DFT results

crystal  case  method  remark  anharmonic wavenumber estimated from a Morse potential [cm^-1]
α-cristobalite SiO2(101) with 4.9 single silanols per nm²  band of the O-H stretch of weakly hydrogen-bonded OH bonded to Si (the lower in wavenumber of 2 such; one mode per cell) at the reacting site after the step O-Hf(C5H5)(OH)2* + H2O → O-Hf(OH)3* + CpH (earlier: HfCp(NMe2)3 binds at O-H and loses NMe2 as HNMe2, then H2O replaces the grafted group's NMe2 with OH, releasing HNMe2 (twice)), 1.6 nm² cell  r2SCAN+rVV10  such values missed their lab check in r2SCAN+rVV10; the product may have lower forms; rough for a hydrogen-bonded group  3514